Formula	Space group	Functional	Result
CaCe3V4O16	P-4m2	r2SCAN+U	V–O nearest-neighbor distance 1.69 Å; Ce–O nearest-neighbor distance 2.36 Å; Ca–O nearest-neighbor distance 2.40 Å
Ba2Cu2Zn15	R-3m	DFT-r2SCAN	distance between nearest zinc atoms 2.53 Å; distance between nearest copper atoms 2.60 Å; Ba–Cu nearest-neighbor distance 3.31 Å